Simulation summary

Task: estimate the PBEsol ΔSCF on r2SCAN geometries result for the Cl_C–As_Si center in 4H-carborundum (4H polytype, charge +2, on the Si site with 4 C at 1.89 to 1.90 Å and the C site with 4 Si at 1.89 Å, atom: C with 3 Si at 1.88 to 1.91 Å and 1 As at 1.91 Å, 1.9 Å from the defect) (remark: such values missed their lab check).
Answer: ΔEB(C 1s) relative to the same site in the perfect lattice 1.18 eV and ΔEB(C 1s) relative to the perfect-crystal C site average 1.16 eV

Q: What does PBEsol ΔSCF on r2SCAN+rVV10 geometries give for a C atom (in C4H10AlO3; bonded to 2 H, O and C) of the adsorbed product of the step O-AlEt2* + O3 → O-AlEt(CH2CH2-OOOH)* (earlier: AlEt3 monomer binds at O-H and loses Et as C2H6) on α-cristobalite SiO2 (101) with silanol number αOH = 4.9 nm⁻² (single silanols) (adsorbed at an areal density of 0.61/nm²) (remark: not checked against measurements; the product may have lower forms)?
A: The C 1s BE shift from gas-phase Et3Al (reference atom: C bonded to 3 H and C) is 1.16 eV.

Task: estimate the r2SCAN ΔSCF on r2SCAN+rVV10 geometries result for a C atom (in C2H6Al; bonded to 3 H and Al; one of 2 alike) of the adsorbed product of the step AlHMe2 → AlMe2* + H* on uncovered (111) face of aluminum (adsorbed at an areal density of 0.91/nm²) (remark: not checked against measurements; the product may have lower forms).
Answer: core-level C 1s binding-energy shift (relative to C bonded to 3 H and Al in gaseous AlHMe2, after adding the adsorbate-free surface's work function) -2.27 eV, initial-state part of the C 1s shift (relative to C bonded to 3 H and Al in gaseous AlHMe2, after adding the adsorbate-free surface's work function) 0.05 eV and final-state (screening) part of the C 1s shift (relative to C bonded to 3 H and Al in gaseous AlHMe2, after adding the adsorbate-free surface's work function) -2.32 eV

Task: estimate the HSE06 ΔSCF on r2SCAN+rVV10 geometries result for a C atom (in C2H5Zn; bonded to 2 H, C and Zn) of the adsorbed product of the step ZnEt2 → ZnEt* + Et* on AlN(10-10) (clean surface) (adsorbed at an areal density of 1.08/nm²) (remark: not checked against measurements; the product may have lower forms).
Answer: ΔEB(C 1s) vs. C bonded to 2 H, C and Zn in the free ZnEt2 molecule -0.28 eV